Computed values

1. clean W(110) vs. amorphous SiO2 with 4.1 OH/nm², initial uptake of tetrakis(dimethylamido)zirconium after the inhibitor acetylacetone (enol) (100 Pa; a layer with a one-molecule gap in each cell wherever it stays), precursor partial pressure 10 Pa: transition-state theory on r2SCAN+rVV10 (no better than guessing on published processes) (remark: this method missed its lab check on sticking probabilities; first steps on ideal surfaces, not a film's selectivity; one patch of a glass that a learned potential made; the slab has a lower form; this approach missed its lab check on selectivity; uptake on SiO2 may be too high; uptake on W(110) is rough) decadic logarithm of the uptake rate ratio r(W(110))/r(SiO2) at 150 °C -2.5, decadic logarithm of the uptake rate ratio r(W(110))/r(SiO2) at 250 °C -4.1, decadic logarithm of the uptake rate ratio r(W(110))/r(SiO2) at 350 °C -5.2